Computed values

When Pt3TeS5 (Cm) (uniaxial strain ε = -3% along [010]) is calculated with r²SCAN+D3(BJ), the lowest ω_opt(Γ) (< 0 if imaginary) is 56.54 1/cm.

When Sc2GaP (Cmcm) is calculated with MACE-MPA-0 (machine-learned potential), the Hill shear modulus is 50.22 GPa, the polycrystalline Young's modulus (Hill) is 125.6 GPa, the ν_H is 0.250, the aggregate compressional wave velocity V_P is 6.118 km s⁻¹, the transverse elastic wave velocity in the polycrystal is 3.531 km s⁻¹ and the elastic-constant Debye temperature T_D is 432.6 K.

We ran SCAN on lead bismuth oxybromide (I4mm) and found that its volume per atom is 20.4 Å³/atom.

When Pd4Zn2AgSn (P4/mmm) is calculated with DFT (PBEsol), the lowest ω_opt(Γ) (< 0 if imaginary) is -29.93 1/cm.